Relaxed structures from a DFT study of interstitial In near the interface of amorphous HfO2 on amorphous InGaZn4O7

They can include metastable forms and reference structures, such as a clean host or a free molecule. Learned potentials proposed many of the starting structures, and made any amorphous part.

A periodic cell (Ga11Hf40In12O157Zn44, charge +2, net moment 1 μB), relaxed in HSE06:
264
Lattice="11 0 0 0 11 0 0 0 26.5684" pbc="T T T"
O 4.37 8.618 0.225
O 10.974 7.116 0.534
O 2.968 6.49 0.665
O 9.729 9.486 0.838
In 1.437 2.511 0.858
Zn 7.329 7.093 1.048
O 6.739 8.95 0.96
Zn 0.181 10.77 1.03
O 6.165 5.524 1.267
Zn 5.924 1.793 1.467
O 1.337 4.473 1.478
Zn 2.832 8.332 1.499
O 1.833 9.923 1.571
In 7.991 10.466 1.552
O 5.166 10.986 1.553
O 10.867 1.549 2.007
Zn 4.422 5.989 1.962
Zn 3.307 0.045 2.149
Zn 10.185 7.91 2.152
O 7.821 1.387 2.251
O 2.607 1.838 2.47
Zn 5.51 9.117 2.534
O 8.913 4.069 2.622
Zn 6.945 4.374 2.625
Ga 9.302 2.307 2.738
O 5.448 3.197 2.688
O 8.446 7.185 2.708
O 4.232 7.75 2.904
Zn 1.47 5.131 3.235
O 3.455 5.357 3.598
O 0.114 6.468 3.644
O 7.054 9.93 3.59
Zn 0.969 1.773 3.73
In 3.7 3.172 3.716
O 10.244 9.119 3.904
In 9.079 5.641 4.049
O 3.981 10.499 3.992
Zn 8.199 8.564 4.297
Zn 5.762 0.181 4.382
O 1.696 3.467 4.441
O 9.923 1.79 4.474
O 7.13 4.81 4.581
Ga 3.614 6.978 4.587
O 2.184 8.29 4.623
Zn 10.091 10.861 4.749
Ga 0.388 7.909 4.76
O 4.96 1.966 5.006
O 1.237 0.235 5.126
Ga 2.719 9.99 5.149
Zn 6.306 3.281 5.265
O 8.31 7.131 5.558
O 5.044 7.31 5.691
O 10.023 4.868 5.805
Zn 1.007 4.582 5.923
Zn 9.51 2.983 6.032
Zn 6.527 6.087 5.98
O 2.354 5.994 6.225
O 8.981 10.355 6.25
O 6.003 10.811 6.413
O 0.123 7.862 6.572
Ga 1.12 1.246 6.7
O 7.723 2.288 6.66
O 5.222 4.373 6.74
Zn 5.36 8.942 6.651
Zn 4.622 1.294 6.756
Ga 7.682 0.407 6.93
O 0.362 2.878 6.939
O 3.353 9.489 6.851
In 9.432 6.482 7.215
O 2.812 1.098 7.402
Zn 2.028 7.608 7.43
Zn 3.621 5.163 7.455
Zn 10.284 9.438 7.475
O 0.171 0.156 7.845
O 7.499 5.523 7.785
In 6.496 3.568 8.161
O 6.315 8.303 8.282
Ga 2.804 10.473 8.449
O 5.122 1.977 8.524
Zn 0.478 3.749 8.739
O 10.576 5.453 8.663
O 9.434 8.139 8.702
O 7.711 0.122 8.841
O 3.45 6.827 8.792
O 1.699 9.018 8.833
O 2.451 4.095 8.889
Zn 3.293 2.376 9.297
Zn 4.539 8.341 9.35
In 6.534 6.366 9.385
Zn 5.85 0.509 9.505
Ga 0.386 0.691 9.599
In 7.846 9.083 9.576
O 4.301 10.241 9.616
O 7.655 3.118 9.74
Zn 8.727 1.568 9.764
O 10.604 2.313 9.841
O 2.175 0.695 9.893
O 5.164 4.871 9.983
Ga 10.109 6.09 10.283
In 3.038 5.535 10.397
O 10.385 10.443 10.494
In 0.766 8.925 10.619
O 8.281 6.39 10.708
O 5.908 7.837 10.709
Zn 8.238 4.397 11.046
O 0.355 7.054 11.183
O 3.762 2.333 11.261
O 6.009 0.548 11.458
O 10.114 4.608 11.51
In 3.679 0.143 11.621
Zn 5.115 3.747 11.565
O 8.049 9.243 11.639
O 8.753 1.417 11.82
Zn 10.37 2.727 11.849
O 1.985 4.7 12.015
O 3.672 6.709 12.124
O 1.904 9.906 12.077
Zn 9.413 10.6 12.18
Ga 7.025 1.89 12.276
O 7.007 3.75 12.314
Zn 2.267 2.798 12.438
Ga 5.251 7.555 12.359
Zn 8.275 7.456 12.504
Zn 6.48 10.063 12.67
O 4.625 9.281 12.792
Zn 0.36 5.728 12.853
Zn 2.759 8.384 12.877
O 0.592 1.955 13.072
O 4.76 4.108 13.463
O 6.477 6.859 13.547
O 3.427 0.697 13.65
Zn 3.135 5.245 13.592
O 9.643 6.897 13.716
Zn 1.344 0.116 13.86
O 6.224 1.692 13.924
Zn 6.474 4.857 13.948
O 1.578 7.317 13.869
O 10.094 10.014 13.869
Zn 10.987 8.306 14.222
O 7.197 9.405 14.306
O 2.57 3.109 14.428
O 10.839 4.671 14.484
Hf 4.423 2.347 14.742
In 8.014 2.299 14.972
Zn 3.947 10.223 14.983
Hf 0.653 2.884 15.113
O 1.957 9.644 15.185
O 2.949 5.744 15.405
O 7.632 5.045 15.527
Hf 6.486 7.804 15.537
Hf 8.832 9.818 15.452
O 0.795 0.952 15.628
Hf 9.571 5.829 15.559
O 4.363 8.322 15.579
Hf 2.317 7.598 15.907
O 4.738 0.748 16.047
O 8.527 7.785 15.997
O 9.735 2.912 16.109
O 0.295 7.11 16.148
O 4.768 3.793 16.16
O 8.125 0.471 16.257
O 10.468 9.492 16.539
O 6.969 2.564 16.801
O 1.512 3.566 16.848
O 5.77 6.577 16.938
O 6.336 9.325 16.912
Hf 3.225 4.722 17.113
Hf 1.222 10.572 17.098
Hf 6.119 0.398 17.456
Hf 6.465 4.629 17.469
O 2.605 9.032 17.532
O 9.631 5.86 17.655
O 3.14 6.65 17.725
Hf 8.873 2.155 17.784
Hf 10.319 7.831 17.84
Hf 4.583 8.262 17.869
O 2.193 0.999 18.089
O 10.501 0.912 18.18
O 4.798 4.46 18.544
Hf 1.003 2.469 18.577
O 4.841 10.212 18.592
O 8.712 8.733 18.748
O 7.772 0.649 18.823
O 0.21 9.544 18.828
O 10.154 3.366 18.871
O 7.667 3.519 18.86
O 7.368 6.037 19.002
O 5.331 1.702 19.214
O 2.311 4.084 19.192
O 0.59 7.108 19.349
Hf 9.009 4.994 19.556
Hf 9.502 10.594 19.627
O 5.471 7.778 19.703
Hf 4.211 3.341 20.12
Hf 7.575 7.794 20.165
Hf 4.419 0.041 20.336
Hf 1.699 5.714 20.388
O 2.474 10.413 20.442
Hf 1.194 8.878 20.461
Hf 7.198 2.037 20.596
O 0.912 2.134 20.567
O 9.145 1.367 20.717
O 10.832 4.885 20.831
O 2.715 7.548 20.814
O 8.926 6.582 20.978
O 3.481 1.684 21.143
O 5.856 3.513 21.146
O 8.569 9.514 21.111
O 6.25 0.344 21.24
O 3.577 5.065 21.227
O 10.972 10.458 21.168
O 8.44 3.854 21.252
Hf 10.276 2.858 21.557
Hf 4.688 7.438 21.605
O 4.59 9.533 21.817
Hf 1.713 0.746 21.869
O 0.048 8.004 22.058
O 6.682 8.163 22.119
O 1.405 5.904 22.433
O 5.853 5.946 22.558
Hf 10.122 6.02 22.616
O 7.381 2.17 22.754
Hf 9.808 9.741 22.792
O 10.969 1.364 22.868
Hf 6.746 4.109 22.935
Hf 6.292 10.132 22.85
O 1.88 3.333 23.023
O 1.803 9.731 22.954
Hf 3.124 4.75 23.22
O 10.365 3.994 23.269
O 3.64 7.228 23.355
O 8.286 5.49 23.539
Hf 1.624 7.725 23.451
O 8.188 10.704 23.55
O 8.965 8.046 23.628
O 4.734 3.543 23.711
O 2.421 1.027 23.797
Hf 7.074 7.119 24.013
O 5.63 0.509 24.255
Hf 0.616 2.525 24.482
O 0.04 6.722 24.517
O 5.899 8.823 24.548
O 10.813 9.635 24.644
Hf 7.772 1.433 24.656
Hf 4.077 1.949 24.895
O 2.537 5.703 24.916
O 9.579 2.013 25.002
O 7.301 3.545 24.962
Zn 9.209 4.06 24.988
Hf 1.877 10.451 24.974
O 5.629 6.104 25.202
O 2.225 8.445 25.255
Hf 3.971 7.199 25.49
O 2.444 2.926 25.649
Hf 9.897 8.088 25.629
O 3.637 0.067 25.827
O 0.017 4.064 25.816
O 8.165 7.145 25.852
O 0.841 0.876 26.029
Hf 5.501 10.177 26.15
Zn 5.963 4.393 26.179
O 7.269 0.306 26.286
O 5.209 2.583 26.387
Hf 1.143 5.642 26.419

A periodic cell (Ga11Hf40In12O157Zn44, charge +1), relaxed in HSE06:
264
Lattice="11 0 0 0 11 0 0 0 26.5684" pbc="T T T"
O 4.34 8.634 0.23
O 10.959 7.128 0.529
O 2.944 6.502 0.671
O 9.707 9.496 0.833
In 1.413 2.514 0.852
Zn 7.311 7.101 1.048
O 6.717 8.958 0.952
Zn 0.161 10.777 1.028
O 6.149 5.53 1.268
Zn 5.905 1.8 1.454
O 1.308 4.478 1.473
Zn 2.806 8.341 1.502
In 7.969 10.474 1.546
O 1.806 9.929 1.592
O 5.143 10.995 1.55
O 10.848 1.556 2.007
Zn 4.405 5.997 1.957
Zn 3.285 0.056 2.148
Zn 10.173 7.92 2.147
O 7.802 1.396 2.255
O 2.587 1.849 2.47
Zn 5.49 9.128 2.526
O 8.895 4.076 2.625
Zn 6.925 4.378 2.627
Ga 9.285 2.313 2.741
O 5.425 3.204 2.673
O 8.434 7.195 2.702
O 4.218 7.758 2.901
Zn 1.458 5.136 3.23
O 3.441 5.367 3.598
O 0.104 6.475 3.643
O 7.04 9.936 3.58
Zn 0.955 1.787 3.733
In 3.689 3.179 3.721
O 10.242 9.127 3.895
In 9.063 5.651 4.049
O 3.966 10.505 3.985
Zn 8.194 8.582 4.294
Zn 5.747 0.191 4.374
O 1.685 3.48 4.441
O 9.92 1.8 4.472
O 7.109 4.821 4.577
Ga 3.607 6.99 4.582
O 2.175 8.296 4.631
Zn 10.098 10.869 4.744
Ga 0.378 7.915 4.76
O 4.949 1.975 5.004
O 1.232 0.245 5.133
Ga 2.714 9.998 5.153
Zn 6.31 3.28 5.278
O 8.313 7.144 5.544
O 5.035 7.321 5.685
O 10.008 4.874 5.805
Zn 0.99 4.587 5.927
Zn 9.499 2.989 6.04
Zn 6.52 6.107 5.974
O 2.337 5.995 6.236
O 8.975 10.361 6.229
O 5.997 10.818 6.395
O 7.707 2.29 6.626
O 0.111 7.87 6.571
Ga 1.116 1.248 6.715
O 5.197 4.364 6.731
Zn 5.36 8.95 6.655
Zn 4.624 1.299 6.762
O 3.366 9.513 6.846
Ga 7.674 0.412 6.912
O 0.356 2.883 6.94
In 9.42 6.492 7.221
O 2.812 1.11 7.407
Zn 2.006 7.59 7.444
Zn 3.605 5.157 7.462
Zn 10.265 9.449 7.475
O 7.475 5.562 7.75
O 0.16 0.159 7.851
In 6.46 3.595 8.169
O 6.321 8.318 8.277
O 5.135 1.97 8.536
Ga 2.82 10.472 8.455
O 10.592 5.463 8.657
O 9.406 8.154 8.683
O 7.718 0.132 8.815
Zn 0.485 3.745 8.752
O 3.458 6.816 8.796
O 1.714 9.01 8.822
O 2.465 4.086 8.898
Zn 3.29 2.355 9.306
Zn 4.553 8.332 9.337
In 6.571 6.367 9.398
Zn 5.87 0.508 9.529
Ga 0.394 0.677 9.616
O 7.797 3.226 9.6
In 7.841 9.101 9.595
O 4.32 10.234 9.613
Zn 8.738 1.605 9.697
O 10.645 2.311 9.849
O 2.187 0.674 9.893
O 5.202 4.849 9.982
Ga 10.142 6.06 10.298
In 3.075 5.524 10.408
O 10.419 10.403 10.5
In 0.814 8.909 10.626
O 8.315 6.384 10.715
O 5.922 7.838 10.696
Zn 8.273 4.379 11.043
O 0.399 7.032 11.173
O 3.784 2.302 11.261
O 6.046 0.521 11.472
O 10.149 4.592 11.527
In 3.741 0.122 11.65
Zn 5.141 3.697 11.575
O 8.761 1.385 11.685
O 8.056 9.24 11.66
Zn 10.346 2.69 11.885
O 2.035 4.687 12.023
O 3.702 6.702 12.131
O 1.957 9.883 12.074
Zn 9.429 10.609 12.171
O 7.019 3.701 12.262
Ga 7.094 1.837 12.371
Zn 2.294 2.781 12.434
Ga 5.279 7.558 12.355
Zn 8.304 7.453 12.515
Zn 6.51 10.064 12.746
O 4.655 9.276 12.804
Zn 0.419 5.732 12.863
Zn 2.782 8.357 12.894
O 0.637 1.93 13.055
O 4.823 4.081 13.486
O 6.511 6.832 13.495
Zn 3.198 5.192 13.611
O 3.45 0.651 13.689
O 9.67 6.923 13.747
Zn 1.41 0.118 13.86
O 6.169 1.611 13.922
Zn 6.557 4.806 13.918
O 1.578 7.294 13.868
O 10.078 10.019 13.868
Zn 0.021 8.347 14.237
O 2.626 3.091 14.414
O 7.2 9.306 14.365
O 10.883 4.671 14.479
In 8.348 2.235 14.799
Hf 4.486 2.296 14.769
Zn 4.011 10.156 14.973
Hf 0.704 2.873 15.102
O 1.966 9.604 15.161
O 2.983 5.724 15.411
O 7.569 5.439 15.498
Hf 6.617 7.6 15.545
Hf 8.828 9.84 15.459
O 0.854 0.939 15.624
Hf 9.651 5.843 15.571
O 4.395 8.269 15.576
Hf 2.341 7.578 15.897
O 4.8 0.688 16.098
O 8.612 7.829 16.087
O 4.807 3.755 16.2
O 0.308 7.104 16.16
O 8.079 0.464 16.311
O 9.944 2.953 16.254
O 7.263 2.899 16.546
O 10.491 9.509 16.518
O 1.585 3.542 16.844
O 5.697 6.55 16.982
O 6.362 9.199 16.959
Hf 3.251 4.708 17.129
Hf 1.243 10.554 17.09
Hf 6.464 4.627 17.436
Hf 6.143 0.17 17.464
O 2.623 9.025 17.508
O 9.654 5.845 17.673
O 3.102 6.633 17.746
Hf 8.818 2.209 17.752
Hf 10.29 7.855 17.829
Hf 4.585 8.193 17.858
O 2.153 0.993 18.12
O 10.449 0.916 18.184
Hf 0.942 2.469 18.532
O 4.802 4.446 18.563
O 4.847 10.132 18.637
O 7.717 0.681 18.825
O 8.702 8.77 18.762
O 0.202 9.555 18.814
O 7.59 3.507 18.878
O 10.086 3.332 18.993
O 7.38 6.074 18.975
O 5.28 1.696 19.245
O 2.28 4.084 19.2
O 0.568 7.126 19.351
Hf 8.969 5.006 19.57
Hf 9.487 10.627 19.614
O 5.462 7.735 19.721
Hf 4.178 3.332 20.118
Hf 7.558 7.811 20.171
Hf 4.391 0.045 20.342
Hf 1.679 5.726 20.377
O 2.45 10.414 20.438
O 0.898 2.131 20.539
Hf 1.165 8.882 20.456
Hf 7.15 2.038 20.588
O 9.094 1.352 20.75
O 10.806 4.917 20.828
O 2.689 7.562 20.825
O 8.893 6.589 20.992
O 8.533 9.528 21.117
O 6.222 0.337 21.245
O 3.456 1.677 21.177
O 5.814 3.512 21.16
O 3.565 5.097 21.221
O 10.943 10.461 21.16
O 8.394 3.867 21.268
Hf 10.249 2.862 21.505
Hf 4.666 7.429 21.602
O 4.567 9.525 21.819
Hf 1.687 0.753 21.854
O 0.02 8.014 22.058
O 6.66 8.158 22.13
O 1.386 5.916 22.431
O 5.83 5.943 22.579
Hf 10.113 6.019 22.61
O 10.951 1.389 22.843
O 7.337 2.164 22.761
Hf 9.771 9.747 22.78
Hf 6.268 10.129 22.85
Hf 6.739 4.109 22.926
O 1.783 9.741 22.95
O 1.884 3.36 23.03
O 10.353 3.992 23.24
Hf 3.128 4.777 23.215
O 3.617 7.226 23.36
Hf 1.605 7.737 23.44
O 8.276 5.496 23.547
O 8.938 8.057 23.635
O 8.16 10.705 23.563
O 4.717 3.554 23.72
O 2.38 1.042 23.796
Hf 7.052 7.119 24.019
O 5.599 0.505 24.257
Hf 0.598 2.542 24.455
O 0.024 6.731 24.514
O 5.868 8.822 24.556
O 10.789 9.646 24.637
Hf 7.748 1.441 24.652
Hf 4.046 1.96 24.884
O 2.527 5.705 24.925
O 9.558 2.022 24.985
O 7.283 3.553 24.963
Zn 9.191 4.069 24.968
Hf 1.845 10.462 24.966
O 5.606 6.117 25.219
O 2.201 8.455 25.249
Hf 3.947 7.213 25.492
Hf 9.878 8.098 25.621
O 2.418 2.93 25.651
O 3.605 0.076 25.824
O 10.995 4.078 25.798
O 8.15 7.149 25.855
O 0.813 0.881 26.029
Hf 5.472 10.19 26.143
Zn 5.939 4.398 26.173
O 7.238 0.324 26.291
O 5.182 2.588 26.379
Hf 1.122 5.649 26.412

A periodic cell (Ga11Hf40In12O157Zn44, charge +1), relaxed in HSE06:
264
Lattice="11 0 0 0 11 0 0 0 26.5684" pbc="T T T"
O 4.316 8.628 0.254
O 10.939 7.116 0.54
O 2.925 6.493 0.69
O 9.697 9.492 0.829
In 1.416 2.488 0.855
O 6.703 8.954 0.959
Zn 0.173 10.754 1.033
Zn 7.3 7.097 1.073
O 6.149 5.524 1.279
Zn 5.903 1.784 1.431
O 1.297 4.452 1.478
Zn 2.797 8.328 1.54
In 7.96 10.469 1.545
O 5.126 10.988 1.551
O 1.787 9.907 1.679
O 10.853 1.538 2.007
Zn 4.41 5.999 1.968
Zn 3.279 0.044 2.169
Zn 10.181 7.925 2.155
O 7.807 1.387 2.264
O 2.594 1.842 2.475
Zn 5.485 9.129 2.547
O 5.414 3.206 2.614
O 8.904 4.066 2.625
Zn 6.927 4.359 2.64
Ga 9.295 2.303 2.743
O 8.444 7.194 2.708
O 4.223 7.75 2.93
Zn 1.486 5.127 3.225
O 3.463 5.357 3.607
O 0.138 6.481 3.623
O 7.052 9.931 3.583
Zn 0.971 1.787 3.734
In 3.722 3.172 3.72
O 10.26 9.129 3.883
In 9.091 5.647 4.039
O 4.004 10.524 3.997
Zn 8.212 8.583 4.299
Zn 5.791 0.214 4.376
O 1.72 3.474 4.443
O 9.949 1.8 4.475
O 7.137 4.819 4.579
Ga 3.638 6.961 4.627
Ga 0.405 7.922 4.737
O 2.209 8.293 4.675
Zn 10.124 10.866 4.741
O 5.015 2.001 4.995
O 1.245 0.223 5.136
Ga 2.756 10.003 5.159
Zn 6.371 3.296 5.359
O 8.355 7.145 5.543
O 5.093 7.326 5.699
O 10.075 4.886 5.78
Zn 1.066 4.606 5.926
Zn 9.548 3.011 6.039
Zn 6.569 6.102 5.987
O 2.437 6.002 6.247
O 9.009 10.334 6.229
O 6.054 10.842 6.404
O 0.141 7.858 6.549
O 7.77 2.301 6.635
Zn 5.444 8.965 6.644
Ga 1.135 1.255 6.7
Zn 4.675 1.337 6.752
O 5.239 4.385 6.767
O 3.455 9.495 6.834
Ga 7.74 0.43 6.908
O 0.417 2.908 6.929
In 9.483 6.494 7.205
O 2.848 1.094 7.33
Zn 2.095 7.658 7.362
Zn 10.364 9.469 7.461
Zn 3.677 5.201 7.575
O 7.563 5.574 7.742
O 0.09 0.265 7.853
In 6.48 3.638 8.254
O 6.404 8.343 8.294
Ga 2.902 10.509 8.411
O 5.15 1.984 8.536
O 10.573 5.391 8.645
Zn 0.507 3.707 8.74
O 9.539 8.177 8.729
O 1.658 9.136 8.652
O 7.771 0.148 8.822
O 3.419 6.874 8.848
O 2.462 4.159 8.971
Zn 3.344 2.443 9.347
Zn 4.618 8.321 9.343
In 6.678 6.409 9.388
Zn 5.917 0.524 9.505
Ga 0.463 0.696 9.616
O 7.862 3.178 9.636
In 7.945 9.14 9.576
O 4.375 10.231 9.581
Zn 8.824 1.578 9.727
O 2.26 0.735 9.835
O 5.406 4.821 9.838
O 10.708 2.321 9.917
Ga 10.219 6.023 10.291
In 2.621 5.75 10.452
In 0.805 8.9 10.461
O 10.449 10.439 10.509
O 8.419 6.401 10.714
O 5.951 7.814 10.717
O 0.731 6.916 10.841
Zn 8.33 4.383 11.031
O 3.877 2.321 11.257
O 6.095 0.541 11.461
Zn 5.148 3.849 11.481
In 3.785 0.099 11.592
O 10.205 4.598 11.573
O 8.111 9.243 11.652
O 8.79 1.409 11.75
Zn 10.423 2.664 11.941
O 2.007 9.847 11.867
O 1.985 4.625 12.092
O 3.617 6.76 12.117
Zn 9.474 10.622 12.202
Ga 7.071 1.91 12.276
O 7.076 3.772 12.281
Ga 5.199 7.608 12.341
Zn 2.402 2.733 12.461
Zn 8.226 7.43 12.498
Zn 6.58 10.05 12.713
O 4.718 9.349 12.784
Zn 2.595 8.339 12.893
Zn 0.345 5.532 13.008
O 0.734 1.879 13.087
O 4.83 4.106 13.399
O 6.447 6.901 13.483
O 3.572 0.704 13.622
Zn 3.206 5.206 13.56
O 9.586 6.821 13.708
Zn 1.536 0.086 13.843
O 1.38 7.091 13.764
Zn 6.519 4.873 13.917
O 10.06 9.967 13.899
O 6.395 1.762 13.969
Zn 10.91 8.255 14.137
O 2.704 3.086 14.439
O 7.206 9.374 14.409
O 2.205 9.353 14.618
Hf 4.583 2.322 14.739
O 10.757 4.526 14.653
In 8.494 2.185 14.751
Zn 4.135 10.138 14.831
Hf 0.804 2.788 15.17
O 3.121 5.834 15.334
O 7.498 5.613 15.478
Hf 8.838 9.891 15.524
O 1.07 0.799 15.631
Hf 9.589 5.882 15.607
Hf 6.594 7.653 15.551
O 4.473 8.322 15.627
Hf 2.29 7.624 15.781
O 4.901 0.723 16.049
O 5.003 3.795 16.132
O 0.277 7.137 16.133
O 8.63 7.888 16.097
O 8.062 0.554 16.36
O 7.771 3.26 16.449
O 10.512 9.573 16.575
O 10.486 2.763 16.731
O 1.835 3.594 16.794
O 5.661 6.568 17.008
O 6.399 9.217 17.044
Hf 3.393 4.815 17.055
O 2.495 9.145 17.288
Hf 1.159 10.692 17.335
Hf 6.554 4.705 17.426
Hf 6.099 0.151 17.526
O 9.63 5.848 17.689
O 3.057 6.731 17.682
Hf 8.853 2.193 17.814
Hf 4.537 8.207 17.822
Hf 10.306 7.878 17.853
O 2.119 1.166 18.22
O 10.447 0.848 18.323
Hf 0.881 2.664 18.448
O 4.825 4.43 18.522
O 4.706 10.135 18.607
O 7.695 0.675 18.845
O 8.697 8.75 18.792
O 7.525 3.452 18.885
O 0.17 9.524 18.91
O 7.345 6.064 18.96
O 5.252 1.66 19.219
O 10.004 3.308 19.179
O 2.236 4.17 19.197
O 0.545 7.133 19.38
Hf 8.904 5.004 19.633
O 5.431 7.754 19.714
Hf 9.442 10.611 19.679
Hf 4.13 3.34 20.075
Hf 7.511 7.825 20.183
Hf 4.335 0.038 20.349
Hf 1.633 5.734 20.412
O 2.381 10.428 20.417
O 0.862 2.191 20.53
Hf 7.093 2.029 20.595
Hf 1.124 8.873 20.562
O 9.027 1.334 20.807
O 2.666 7.559 20.818
O 10.742 4.962 20.858
O 8.808 6.584 21.023
O 6.177 0.309 21.231
O 3.431 1.686 21.152
O 5.745 3.497 21.151
O 3.536 5.091 21.22
O 8.463 9.505 21.159
O 10.884 10.462 21.219
O 8.312 3.875 21.297
Hf 10.203 2.86 21.491
Hf 4.626 7.422 21.605
Hf 1.634 0.809 21.809
O 4.516 9.523 21.821
O 10.959 7.979 22.099
O 6.603 8.145 22.146
O 1.361 5.904 22.46
O 5.779 5.929 22.588
Hf 10.06 6.013 22.641
O 10.927 1.411 22.842
O 7.256 2.146 22.771
Hf 9.716 9.731 22.823
Hf 6.693 4.099 22.925
O 1.748 9.679 22.916
Hf 6.226 10.118 22.851
O 1.871 3.358 23.051
O 10.318 3.991 23.244
Hf 3.115 4.78 23.222
O 3.584 7.218 23.368
Hf 1.562 7.705 23.485
O 8.227 5.489 23.56
O 8.113 10.698 23.586
O 4.689 3.544 23.723
O 8.885 8.047 23.666
O 2.37 1.016 23.751
Hf 7.003 7.104 24.039
O 5.56 0.485 24.262
Hf 0.562 2.548 24.456
O 10.976 6.71 24.543
O 5.822 8.808 24.568
O 10.764 9.621 24.641
Hf 7.701 1.444 24.661
Hf 4.014 1.944 24.867
O 2.491 5.711 24.935
Hf 1.819 10.455 24.924
O 9.519 2.012 24.982
O 7.252 3.552 24.967
Zn 9.157 4.06 24.978
O 5.564 6.101 25.233
O 2.178 8.459 25.268
Hf 3.919 7.214 25.51
O 2.389 2.91 25.646
Hf 9.839 8.082 25.647
O 3.564 0.059 25.818
O 10.962 4.071 25.805
O 8.116 7.128 25.872
O 0.794 0.855 26.017
Zn 5.913 4.385 26.194
Hf 5.438 10.183 26.154
O 7.201 0.329 26.303
O 5.161 2.566 26.356
Hf 1.097 5.632 26.43
